{"compound": "InGaN2", "space_group": "P3m1", "system": "(11-20) surface, 10.1 Å film", "method": "GGA-PBEsol", "IP [eV]": 5.4}
{"compound": "CrTiO4", "space_group": "Pmn21", "system": "(100) slab, 7.3 Å film", "method": "r²SCAN", "IP [eV]": 6.1}